{"formula": "orthorhombic WMoO6", "sg": "#63", "case": "Cmcm configuration, 67% heteroatomic pairs", "xc": "PET-OMAD-S (machine-learned potential)", "total energy with respect to the Pmm2-ordered phase [meV/atom]": 1.693}
{"formula": "orthorhombic TlGaPAs", "sg": "#17", "xc": "r2SCANh", "remark": "doubtful: it includes the strain energy of another functional's geometry", "total energy with respect to the Pmm2-ordered phase [meV/atom]": 1.402}
{"formula": "tetragonal Pb2ZrSnO6", "sg": "#107", "xc": "DFT-HSE06", "remark": "doubtful: it includes the strain energy of another functional's geometry", "total energy with respect to the Pmm2-ordered phase [meV/atom]": -12.21}
{"formula": "orthorhombic Ga3AlP2As2", "sg": "#24", "xc": "GFN1-xTB (tight binding)", "total energy with respect to the Pmm2-ordered phase [meV/atom]": -3.308}
{"formula": "hexagonal NbW3S8", "sg": "#194", "xc": "DFT (LDA)", "remark": "doubtful: it includes the strain energy of another functional's geometry", "total energy with respect to the Pmm2-ordered phase [meV/atom]": -5.324}
{"formula": "monoclinic InGaAsSb", "sg": "#6", "xc": "PET-OMAD-S (machine-learned potential)", "total energy with respect to the Pmm2-ordered phase [meV/atom]": 5.538}
{"formula": "orthorhombic HgCdSeTe", "sg": "#17", "xc": "r2SCANh", "remark": "doubtful: it includes the strain energy of another functional's geometry", "total energy with respect to the Pmm2-ordered phase [meV/atom]": -0.681}
{"formula": "tetragonal Pb4SSe3", "sg": "#139", "xc": "GFN1-xTB (tight binding)", "remark": "doubtful: the cells may differ in a second way, such as a distortion that only some of them made, so their differences needn't come from the stated change", "total energy with respect to the Pmm2-ordered phase [meV/atom]": 4.310}
{"formula": "orthorhombic Sn3GeO8", "sg": "#71", "xc": "SevenNet-l3i5 (machine-learned potential)", "total energy with respect to the Pmm2-ordered phase [meV/atom]": -6.374}
{"formula": "orthorhombic CdZnSeTe", "sg": "#46", "xc": "Stillinger-Weber (force field)", "total energy with respect to the Pmm2-ordered phase [meV/atom]": 1.692}
{"formula": "tetragonal Pb2ZrGeO6", "sg": "#107", "case": "Amm2 configuration, 100% heteroatomic pairs", "xc": "HSEsol", "remark": "doubtful: it includes the strain energy of another functional's geometry", "total energy with respect to the Pmm2-ordered phase [meV/atom]": -20.98}
{"formula": "monoclinic W2S3Se", "sg": "#10", "xc": "GFN1-xTB (tight binding)", "remark": "doubtful: it relaxed to a cell whose proportions differ from the given one's by over 8%", "total energy with respect to the Pmm2-ordered phase [meV/atom]": 3.839}